When a Zn atom (bonded to 4 O at 1.91 to 2.09 Å) in a-InGaZnO4 at a low density of 5.24 g/cm³ (defect-free, quenched sample 1) is calculated with r²SCAN with semicore states (remark: such values missed their lab check; a learned potential made the glass), the C_Q(⁶⁷Zn) is -16.7 MHz.